Relaxed structures from a DFT study of an As vacancy near the interface of Al2O3 on In0.5Ga0.5As(110)

They can include metastable forms and reference structures, such as a clean host or a free molecule. Learned potentials proposed many of the starting structures, and made any amorphous part.

A periodic cell (Al60As53Ga30H4In24O90, charge +2, net moment 1 μB), relaxed in HSE06:
261
Lattice="11.849 0 0 0 12.4576 0 0.4713 -0.3127 30.4117" pbc="T T T"
As 1.714 4.114 0.171
As 1.682 8.197 0.244
As 7.398 8.257 0.225
As 1.692 12.415 0.318
As 7.847 4.132 0.441
Ga 3.164 6.167 0.521
Ga 9.109 1.904 0.658
Ga 8.937 6.451 0.695
Ga 8.987 10.023 0.756
Ga 2.818 2.075 0.892
Ga 2.777 10.274 0.864
As 7.796 12.269 0.862
H 8.629 12.29 2.131
In 0.291 4.098 2.373
In 6.187 4.133 2.529
In 0.344 8.182 2.498
In 6.121 8.18 2.51
In 0.237 12.333 2.5
As 10.553 2.002 2.637
As 4.538 2.08 2.647
As 4.512 6.13 2.619
As 10.508 6.165 2.581
As 4.472 10.22 2.651
As 10.528 10.212 2.657
In 5.909 12.356 2.732
As 1.775 4.065 4.594
As 7.751 4.055 4.643
As 7.722 8.186 4.613
As 1.812 12.35 4.63
Ga 3.15 2.004 4.709
Ga 9.083 1.963 4.66
Ga 3.203 6.102 4.688
Ga 9.127 6.134 4.661
As 1.813 8.164 4.698
Ga 3.144 10.253 4.729
Ga 9.083 10.258 4.669
As 7.685 12.34 4.699
As 10.47 1.946 6.731
In 0.216 4.02 6.684
In 6.165 4.028 6.728
In 6.15 8.161 6.7
As 10.484 10.255 6.722
In 0.218 12.338 6.686
As 4.555 1.959 6.773
As 4.556 6.089 6.758
As 10.481 6.097 6.758
In 0.222 8.171 6.778
As 4.556 10.239 6.768
In 6.136 12.331 6.801
Ga 3.188 1.931 8.831
Ga 9.13 1.939 8.808
As 1.807 3.998 8.793
As 7.767 4.008 8.822
Ga 3.168 6.078 8.789
Ga 9.136 6.089 8.832
As 7.769 8.158 8.78
Ga 3.169 10.228 8.803
Ga 9.117 10.239 8.763
As 1.822 12.314 8.772
As 1.797 8.15 8.923
As 7.769 12.323 8.856
As 4.594 6.058 10.81
In 6.168 8.142 10.827
As 4.625 10.24 10.815
As 10.509 10.217 10.835
In 0.223 12.312 10.816
As 4.577 1.889 10.924
As 10.492 1.93 10.906
In 0.241 4.002 10.879
In 6.157 3.966 10.872
As 10.463 6.051 10.968
In 0.214 8.126 11.046
In 6.231 12.296 10.959
As 1.927 12.241 12.837
Ga 9.09 1.875 12.945
Ga 3.315 6.023 12.874
Ga 9.171 10.12 12.879
Ga 3.413 10.224 12.92
Ga 3.231 1.935 13.002
As 7.677 3.917 13.009
As 1.852 4.018 12.962
Ga 9.025 5.985 13
As 7.712 8.092 12.95
As 2.02 8.165 13.112
As 7.811 12.225 13.081
In 0.371 0.2 14.815
As 10.482 2.038 15.032
In 12.05 4.171 14.985
As 4.576 6.012 14.968
In 6.142 8.092 15.044
In 10.683 8.934 14.987
As 4.775 10.3 14.977
In 6.14 3.907 15.142
As 10.354 6.218 15.073
As 4.544 1.871 15.154
In 6.379 -0.071 15.299
As 1.44 8.295 15.498
Ga 2.633 6.205 16.44
Ga 2.906 10.06 16.471
Ga 9.03 10.073 16.925
As 1.723 12.193 16.937
Ga 2.894 1.977 17.005
As 7.96 3.664 17.067
Ga 8.969 5.895 17.095
As 7.56 7.937 17.236
As 7.989 -0.178 17.34
As 1.49 4.156 17.262
Ga 9.718 1.683 17.409
H 3.154 9.368 17.953
O 3.225 6.711 18.182
H 7.114 3.732 18.323
O 10.385 9.953 18.347
O 10.875 2.879 18.514
O 3.347 1.494 18.886
O 9.903 5.561 18.911
O 10.52 0.541 18.98
O 4.849 4.15 19.054
Al 11.29 4.503 19.213
Al 10.944 11.367 19.241
Al 2.077 0.17 19.321
Al 3.636 5.38 19.29
Al 3.722 8.018 19.294
O 5.107 9.149 19.466
Al 6.973 8.511 19.601
O 8.007 9.933 19.665
O 0.76 11.239 19.743
Al 9.687 9.146 19.784
O 8.704 7.72 19.921
Al 11.17 1.871 20.011
Al 3.933 2.776 19.976
O 6.221 11.663 20.033
O 2.68 4.161 20.198
O 2.159 8.409 20.222
O 3.177 11.283 20.157
O 1.092 1.394 20.289
Al 6.124 4.112 20.306
Al 8.9 6.081 20.289
O 4.433 6.656 20.27
Al 4.842 10.668 20.342
O 5.851 2.383 20.359
O 0.606 5.728 20.377
O 7.238 5.463 20.469
Al 1.844 10.139 20.528
O 11.226 8.578 20.691
Al 8.012 11.262 20.748
Al 6.253 0.768 20.756
O 10.891 3.636 20.803
O 10.03 10.797 20.77
Al 0.72 7.429 20.904
O 7.99 0.598 21.082
O 6.578 8.029 21.333
Al 1.585 4.655 21.494
Al 5.752 6.43 21.473
O 10.619 1.2 21.669
O 3.498 2.209 21.655
Al 1.822 1.831 21.827
O 5.276 4.621 21.788
O 9.744 5.967 21.893
Al 11.144 9.988 21.993
O 5.176 0.463 22.056
O 1.163 9.994 22.146
O 4.931 10.244 22.093
Al 8.964 1.449 22.23
Al 10.137 4.246 22.288
O 7.701 10.532 22.375
O 1.089 3.243 22.524
Al 6.401 9.298 22.54
O 8.692 3.174 22.622
O 2.546 5.497 22.694
O 0.508 7.098 22.694
O 1.368 0.538 22.967
Al 4.765 2.013 22.994
Al 10.571 7.188 23.018
Al 11.417 0.459 23.065
O 5.067 6.679 23.066
O 10.383 8.918 23.19
Al 4.708 11.659 23.238
Al 4.251 5.088 23.289
O 11.008 11.275 23.3
O 8.901 0.468 23.698
O 11.092 4.435 23.736
Al 1.923 9.715 23.728
O 2.828 8.225 23.822
O 6.396 1.998 23.873
Al 1.911 6.665 23.915
Al 7.915 11.422 23.948
O 4.232 3.472 24.006
O 4.033 0.778 24.141
Al 7.537 3.329 24.127
O 3.17 10.939 24.133
O 6.103 8.747 24.158
O 6.214 11.73 24.166
Al 0.418 3.037 24.309
O 11.126 1.609 24.354
Al 4.474 7.693 24.372
Al 2.297 0.611 24.495
O 6.86 4.785 24.648
O 10.086 6.75 24.638
Al 10.679 10.077 24.609
O 2.024 2.288 24.945
O 3.565 6.067 24.877
O 0.653 9.73 24.913
O 8.834 10.321 24.951
Al 9.447 1.313 25.227
Al 5.955 0.687 25.281
Al 11.201 5.38 25.279
O 8.768 2.952 25.353
O 0.871 6.438 25.393
Al 3.662 2.846 25.555
O 7.685 0.497 25.943
O 12.054 3.88 25.863
Al 6.512 8.529 25.885
O 2.016 -0.154 26.04
Al 3.293 11.082 25.978
O 7.488 7.04 26.065
O 4.775 8.216 26.089
Al 9.234 7.063 26.172
O 4.973 1.85 26.32
Al 6.808 5.34 26.286
O 4.908 11.531 26.28
O 10.735 10.344 26.381
Al 3.745 5.661 26.617
O 2.959 4.037 26.713
O 10.167 5.685 26.77
O 2.489 9.758 26.811
Al 0.62 9.984 26.775
Al 8.946 10.128 26.784
O 10.05 1.445 26.867
O 7.099 9.85 26.893
O 5.33 5.493 27.064
Al 1.15 6.852 27.148
Al 8.948 3.087 27.155
Al 1.297 3.704 27.249
O 9.412 8.402 27.293
O 2.868 7.008 27.415
O 7.688 4.338 27.485
Al 3.705 8.608 27.488
O 12.125 8.312 27.589
Al 7.895 0.374 27.714
Al 5.73 10.777 27.663
Al 1.73 0.358 27.822
O 0.916 2.012 27.816
O 0.722 5.299 27.952
O 0.469 11.498 27.957
O 9.04 11.496 27.976
Al 4.93 1.252 28.072
O 3.368 0.58 28.232
Al 11.054 1.884 28.225
O 6.254 -0.084 28.274
O 8.016 2.018 28.267
O 10.375 3.535 28.302
Al 10.835 5.235 28.35
O 4.713 9.621 28.441
Al 10.635 8.279 28.621
Al 10.692 11.506 28.778
Al 6.935 3.341 28.868
O 5.412 2.598 29.024
O 10.508 6.63 29.354
O 10.681 0.738 29.49
O 10.569 9.838 29.487
H 4.721 5.872 29.795

A periodic cell (Al60As53Ga30H4In24O90, charge +1), relaxed in HSE06:
261
Lattice="11.849 0 0 0 12.4576 0 0.4713 -0.3127 30.4117" pbc="T T T"
As 1.732 4.141 0.181
As 7.415 8.269 0.245
As 1.709 8.226 0.251
As 1.718 12.442 0.324
As 7.852 4.138 0.438
Ga 3.187 6.193 0.535
Ga 9.122 1.911 0.668
Ga 8.95 6.454 0.7
Ga 9.011 10.029 0.764
Ga 2.843 2.107 0.899
Ga 2.802 10.302 0.881
As 7.81 12.278 0.865
H 8.646 12.295 2.133
In 0.316 4.129 2.391
In 6.209 4.164 2.547
In 0.367 8.211 2.506
In 6.146 8.212 2.541
In 0.267 12.368 2.514
As 10.573 2.033 2.642
As 4.533 6.163 2.634
As 10.525 6.194 2.588
As 4.556 2.114 2.657
As 10.553 10.245 2.661
As 4.495 10.256 2.667
In 5.934 12.393 2.754
As 1.794 4.111 4.614
As 7.744 8.235 4.643
As 1.832 12.396 4.648
Ga 9.116 2.009 4.683
Ga 3.173 2.051 4.727
As 7.779 4.101 4.656
Ga 3.227 6.148 4.711
Ga 9.152 6.182 4.681
As 1.831 8.207 4.71
Ga 9.113 10.303 4.684
As 7.713 12.388 4.712
Ga 3.165 10.297 4.751
In 0.244 -0.059 6.719
In 0.242 4.087 6.716
In 6.178 8.221 6.748
As 10.506 10.315 6.733
In 6.162 -0.066 6.819
As 4.583 2.025 6.78
As 10.495 2.007 6.761
In 6.199 4.087 6.752
As 4.586 6.146 6.777
As 10.496 6.157 6.782
In 0.244 8.229 6.801
As 4.581 10.297 6.784
As 1.875 -0.057 8.776
Ga 3.211 2.028 8.841
As 1.829 4.093 8.825
Ga 3.216 6.165 8.828
As 7.793 8.228 8.83
Ga 3.207 10.299 8.835
Ga 9.15 10.305 8.792
As 7.788 -0.072 8.871
Ga 9.157 2.001 8.856
As 7.78 4.068 8.856
Ga 9.149 6.151 8.868
As 1.828 8.22 8.935
As 10.583 10.326 10.805
In 0.323 -0.062 10.852
In 6.193 -0.054 10.937
As 4.551 1.986 10.943
In 0.235 4.049 10.906
In 6.16 4.046 10.914
As 4.651 6.183 10.852
As 4.646 10.3 10.856
As 10.496 1.974 10.956
As 10.473 6.122 11
In 0.216 8.205 11.04
In 6.276 8.264 10.953
Ga 3.308 6.074 12.88
Ga 3.36 10.332 12.927
Ga 3.19 1.937 13.034
Ga 9.09 2.042 13.036
As 1.868 4.058 12.969
Ga 9.021 6.128 13.036
As 1.861 12.298 12.979
As 7.683 0.039 13.08
As 7.675 4.067 13.053
As 2.003 8.22 13.11
As 7.836 8.283 13.099
In 9.449 10.519 13.178
In 11.669 11.964 14.641
As 10.602 1.916 14.998
In 12.067 4.067 14.987
As 4.559 6.035 14.977
As 4.717 10.322 15.006
As 10.372 6.125 15.118
In 6.114 8.126 15.075
As 4.503 1.882 15.182
In 6.103 3.915 15.164
In 6.338 -0.065 15.331
As 1.462 8.321 15.506
Ga 10.82 8.536 15.544
Ga 2.608 6.21 16.431
Ga 2.833 10.18 16.515
Ga 9.103 9.869 16.853
As 1.502 12.239 16.855
Ga 2.776 1.936 16.954
As 7.944 3.56 17.062
Ga 8.924 5.802 17.1
Ga 9.751 1.599 17.325
As 1.47 4.17 17.279
As 7.521 7.849 17.262
As 8.077 12.112 17.253
H 3.097 9.392 17.959
O 3.205 6.703 18.177
H 7.138 3.633 18.35
O 10.388 9.873 18.363
O 10.866 2.826 18.489
O 3.3 1.451 18.838
O 9.88 5.506 18.906
O 10.488 0.491 18.976
O 4.818 4.12 19.028
Al 2.03 0.12 19.248
Al 11.28 4.45 19.17
Al 10.927 11.319 19.213
Al 3.601 5.348 19.265
Al 3.705 7.989 19.298
O 5.088 9.116 19.463
Al 6.959 8.463 19.594
O 7.985 9.884 19.672
O 0.735 11.187 19.737
Al 9.666 9.105 19.797
Al 3.9 2.728 19.924
O 8.694 7.677 19.942
Al 11.153 1.826 19.981
O 6.207 11.64 20.005
O 3.161 11.257 20.137
O 2.66 4.12 20.185
O 2.148 8.379 20.232
O 1.069 1.345 20.266
O 5.825 2.346 20.319
Al 6.094 4.078 20.273
Al 8.885 6.034 20.281
O 4.408 6.613 20.264
Al 4.826 10.645 20.317
O 0.601 5.707 20.382
O 7.215 5.424 20.458
Al 1.837 10.113 20.521
Al 6.241 0.742 20.732
O 11.206 8.536 20.712
Al 8.003 11.235 20.72
O 10.894 3.602 20.781
O 10.011 10.763 20.764
Al 0.713 7.4 20.907
O 7.977 0.572 21.066
O 6.555 7.99 21.326
Al 1.568 4.619 21.479
Al 5.736 6.388 21.457
O 3.488 2.167 21.623
O 10.607 1.173 21.658
Al 1.811 1.787 21.791
O 5.261 4.579 21.774
O 9.734 5.931 21.887
O 5.183 0.441 22.048
Al 11.134 9.963 21.984
O 1.154 9.972 22.142
O 4.923 10.227 22.076
Al 8.953 1.42 22.212
Al 10.142 4.212 22.266
O 7.686 10.507 22.358
O 1.085 3.199 22.51
Al 6.387 9.271 22.517
O 8.69 3.146 22.609
O 2.526 5.461 22.686
O 0.498 7.076 22.7
Al 11.411 0.436 23.048
O 1.361 0.509 22.954
Al 4.753 1.992 22.967
Al 10.559 7.166 22.999
O 5.056 6.641 23.055
O 10.374 8.897 23.192
Al 4.707 11.638 23.225
Al 4.231 5.056 23.265
O 10.998 11.254 23.291
O 8.887 0.447 23.686
O 11.091 4.406 23.719
Al 1.917 9.691 23.717
O 2.821 8.199 23.812
O 6.387 1.984 23.86
Al 1.899 6.638 23.904
Al 7.909 11.394 23.923
O 4.218 3.444 23.99
O 4.026 0.757 24.124
Al 7.537 3.31 24.108
O 6.092 8.721 24.141
O 3.167 10.913 24.122
O 6.212 11.711 24.161
O 11.119 1.581 24.343
Al 0.414 3.009 24.29
Al 4.466 7.661 24.357
Al 2.291 0.586 24.479
O 6.864 4.764 24.638
O 10.076 6.721 24.622
Al 10.675 10.059 24.601
O 2.016 2.26 24.94
O 3.551 6.04 24.866
O 0.65 9.711 24.908
O 8.829 10.307 24.941
Al 9.44 1.291 25.213
Al 5.96 0.681 25.26
O 8.765 2.933 25.34
Al 11.193 5.355 25.261
O 0.861 6.414 25.385
Al 3.655 2.818 25.539
O 12.047 3.855 25.847
O 7.681 0.492 25.939
Al 6.504 8.509 25.868
O 2.01 -0.178 26.027
Al 3.288 11.058 25.964
O 7.483 7.02 26.054
O 4.768 8.188 26.075
Al 9.23 7.043 26.156
O 4.972 1.831 26.305
Al 6.804 5.319 26.274
O 4.899 11.505 26.272
O 10.732 10.328 26.374
Al 3.738 5.637 26.603
O 2.954 4.012 26.7
O 10.163 5.665 26.758
O 2.485 9.736 26.803
Al 0.618 9.966 26.767
Al 8.94 10.111 26.772
O 10.046 1.426 26.855
O 7.094 9.828 26.877
O 5.324 5.469 27.049
Al 8.944 3.066 27.143
Al 1.143 6.831 27.136
Al 1.29 3.684 27.229
O 9.409 8.383 27.278
O 2.862 6.984 27.406
O 7.685 4.318 27.476
Al 3.703 8.584 27.478
O 12.121 8.293 27.58
Al 5.726 10.756 27.649
Al 7.891 0.359 27.707
Al 1.728 0.341 27.808
O 0.912 1.997 27.808
O 0.716 5.276 27.939
O 0.471 11.479 27.951
O 9.035 11.478 27.966
Al 4.929 1.235 28.058
O 3.365 0.569 28.212
Al 11.05 1.867 28.214
O 6.251 -0.105 28.263
O 8.019 2.001 28.266
O 10.371 3.517 28.289
Al 10.829 5.218 28.34
O 4.716 9.595 28.426
Al 10.629 8.265 28.61
Al 10.69 11.491 28.767
Al 6.939 3.325 28.867
O 5.415 2.578 29.013
O 10.507 6.616 29.342
O 10.684 0.721 29.479
O 10.571 9.825 29.475
H 4.742 5.892 29.804

A periodic cell (Al60As53Ga30H4In24O90, charge +1), relaxed in HSE06:
261
Lattice="11.849 0 0 0 12.4576 0 0.4713 -0.3127 30.4117" pbc="T T T"
As 1.738 4.14 0.185
As 7.418 8.267 0.247
As 1.713 8.224 0.255
As 1.722 12.439 0.327
As 7.854 4.135 0.438
Ga 3.193 6.191 0.538
Ga 9.124 1.909 0.668
Ga 8.953 6.451 0.7
Ga 9.014 10.027 0.768
Ga 2.849 2.104 0.899
Ga 2.807 10.3 0.882
As 7.814 12.275 0.87
H 8.65 12.294 2.137
In 0.321 4.127 2.392
In 6.213 4.163 2.549
In 0.371 8.209 2.51
In 6.152 8.21 2.543
In 0.271 12.366 2.516
As 10.578 2.031 2.641
As 4.539 6.162 2.637
As 10.529 6.191 2.587
As 4.563 2.111 2.658
As 10.558 10.243 2.666
As 4.501 10.254 2.668
In 5.94 12.39 2.757
As 1.801 4.11 4.614
As 7.751 8.233 4.644
As 1.838 12.394 4.648
Ga 3.179 2.049 4.728
Ga 9.121 2.009 4.683
As 7.782 4.1 4.658
Ga 3.233 6.148 4.713
Ga 9.159 6.179 4.681
As 1.836 8.207 4.713
Ga 9.119 10.302 4.69
As 7.72 12.387 4.715
Ga 3.171 10.296 4.75
In 0.251 -0.06 6.718
In 0.257 4.085 6.719
In 6.182 8.221 6.746
As 10.515 10.314 6.742
In 6.167 -0.067 6.82
As 4.587 2.023 6.782
As 10.506 2.008 6.756
In 6.201 4.088 6.754
As 4.587 6.15 6.781
As 10.508 6.155 6.779
In 0.253 8.227 6.806
As 4.586 10.297 6.784
As 1.873 -0.066 8.781
Ga 3.221 2.017 8.847
Ga 9.169 2.004 8.848
As 1.847 4.091 8.826
As 7.792 4.069 8.85
Ga 3.223 6.173 8.836
As 7.803 8.227 8.823
Ga 3.214 10.296 8.836
Ga 9.152 10.307 8.795
As 7.799 -0.067 8.867
Ga 9.161 6.152 8.862
As 1.822 8.228 8.952
As 4.674 6.18 10.85
As 4.665 10.3 10.847
As 10.56 10.334 10.844
In 0.327 -0.055 10.863
In 6.22 -0.065 10.944
As 4.567 1.971 10.947
As 10.511 1.984 10.946
In 6.169 4.035 10.904
In 0.252 4.057 10.904
As 10.484 6.125 10.992
In 6.297 8.266 10.952
In 0.221 8.211 11.077
Ga 3.331 6.069 12.876
Ga 3.383 10.339 12.917
Ga 3.193 1.94 13.032
Ga 9.115 2.029 13.029
As 1.876 4.061 12.969
As 7.685 4.055 13.037
Ga 9.044 6.124 13.035
Ga 9.356 10.519 12.974
As 1.869 12.292 12.981
As 7.762 -0.035 13.071
As 2.045 8.223 13.107
As 7.904 8.345 13.08
In 11.607 11.897 14.554
As 10.612 1.872 14.996
In 12.059 4.05 14.982
As 4.599 6.055 14.961
As 4.741 10.343 14.994
As 10.388 6.123 15.1
In 6.152 8.16 15.054
As 4.517 1.889 15.163
In 6.118 3.924 15.154
In 6.356 -0.051 15.313
In 10.752 8.783 15.398
As 1.529 8.316 15.502
Ga 2.64 6.201 16.419
Ga 2.862 10.186 16.511
As 1.495 12.228 16.835
Ga 2.779 1.917 16.94
Ga 8.963 9.972 16.932
As 7.955 3.597 17.049
Ga 8.937 5.838 17.083
Ga 9.74 1.619 17.328
As 1.486 4.163 17.26
As 7.49 7.859 17.276
As 7.989 12.223 17.325
H 3.122 9.394 17.958
O 3.206 6.699 18.174
H 7.138 3.652 18.33
O 10.348 9.896 18.368
O 10.869 2.836 18.485
O 3.299 1.448 18.832
O 9.882 5.519 18.904
O 10.481 0.499 18.976
O 4.817 4.12 19.029
Al 2.025 0.117 19.232
Al 11.277 4.46 19.172
Al 10.913 11.326 19.223
Al 3.6 5.348 19.266
Al 3.7 7.99 19.294
O 5.081 9.116 19.477
Al 6.943 8.463 19.607
O 7.972 9.886 19.678
O 0.724 11.185 19.732
Al 9.655 9.108 19.802
Al 3.896 2.726 19.918
O 8.682 7.68 19.947
Al 11.151 1.831 19.978
O 6.197 11.632 20.024
O 3.151 11.255 20.14
O 2.656 4.12 20.183
O 2.138 8.378 20.226
O 1.066 1.343 20.26
O 5.822 2.347 20.32
Al 6.089 4.078 20.278
Al 8.879 6.037 20.277
O 4.401 6.614 20.267
Al 4.813 10.643 20.33
O 0.594 5.705 20.377
O 7.211 5.422 20.461
Al 1.826 10.112 20.517
Al 6.235 0.742 20.73
O 11.198 8.538 20.71
Al 7.99 11.234 20.734
O 10.886 3.604 20.778
O 10 10.766 20.775
Al 0.704 7.4 20.902
O 7.969 0.57 21.073
O 6.548 7.99 21.338
Al 1.564 4.617 21.476
Al 5.728 6.388 21.462
O 3.484 2.168 21.619
O 10.604 1.174 21.657
Al 1.807 1.784 21.785
O 5.256 4.579 21.778
O 9.728 5.932 21.884
Al 11.127 9.964 21.987
O 5.179 0.444 22.051
O 1.147 9.971 22.141
O 4.911 10.226 22.088
Al 8.95 1.42 22.213
Al 10.135 4.213 22.264
O 7.678 10.504 22.369
O 1.081 3.196 22.506
Al 6.377 9.271 22.528
O 8.686 3.147 22.61
O 2.518 5.461 22.686
O 0.491 7.076 22.696
Al 11.408 0.435 23.046
O 1.357 0.508 22.951
Al 4.747 1.994 22.965
Al 10.551 7.167 22.998
O 5.047 6.641 23.059
O 10.368 8.897 23.196
Al 4.701 11.642 23.23
Al 4.222 5.056 23.267
O 10.995 11.255 23.295
O 8.882 0.447 23.688
O 11.088 4.406 23.715
Al 1.909 9.692 23.716
O 2.813 8.2 23.815
O 6.382 1.988 23.863
Al 1.891 6.639 23.902
Al 7.902 11.396 23.93
O 4.211 3.445 23.99
O 4.021 0.761 24.126
Al 7.534 3.311 24.108
O 6.083 8.719 24.149
O 3.155 10.919 24.124
O 6.205 11.714 24.167
O 11.115 1.581 24.341
Al 0.411 3.008 24.285
Al 4.457 7.66 24.362
Al 2.285 0.582 24.477
O 6.862 4.765 24.641
O 10.068 6.719 24.621
Al 10.67 10.06 24.605
O 2.009 2.258 24.939
O 3.542 6.04 24.867
O 0.645 9.712 24.91
O 8.824 10.308 24.946
Al 9.439 1.293 25.212
Al 5.958 0.689 25.258
O 8.762 2.933 25.341
Al 11.186 5.354 25.258
O 0.853 6.414 25.384
Al 3.648 2.815 25.538
O 12.04 3.854 25.843
O 7.676 0.492 25.94
Al 6.496 8.505 25.875
O 2.004 -0.178 26.028
Al 3.278 11.056 25.965
O 7.476 7.018 26.06
O 4.76 8.184 26.082
Al 9.223 7.041 26.156
O 4.967 1.831 26.308
Al 6.798 5.316 26.277
O 4.889 11.498 26.277
O 10.727 10.326 26.379
Al 3.731 5.635 26.604
O 2.948 4.009 26.698
O 10.158 5.664 26.757
O 2.478 9.733 26.807
Al 0.613 9.963 26.77
Al 8.934 10.109 26.775
O 10.042 1.424 26.855
O 7.088 9.825 26.883
O 5.317 5.465 27.05
Al 8.938 3.063 27.144
Al 1.137 6.828 27.135
Al 1.284 3.681 27.223
O 9.403 8.38 27.279
O 2.854 6.98 27.409
O 7.679 4.314 27.479
Al 3.695 8.581 27.483
O 12.116 8.29 27.582
Al 7.883 0.355 27.708
Al 5.717 10.752 27.653
Al 1.722 0.342 27.806
O 0.907 1.997 27.808
O 0.711 5.272 27.938
O 0.467 11.479 27.953
O 9.029 11.476 27.969
Al 4.923 1.233 28.059
O 3.358 0.572 28.215
Al 11.045 1.865 28.213
O 6.244 -0.107 28.264
O 8.015 1.997 28.267
O 10.365 3.515 28.289
Al 10.824 5.215 28.338
O 4.71 9.59 28.433
Al 10.624 8.262 28.611
Al 10.685 11.49 28.767
Al 6.935 3.321 28.869
O 5.412 2.574 29.017
O 10.504 6.612 29.342
O 10.681 0.72 29.48
O 10.568 9.823 29.476
H 4.749 5.891 29.809
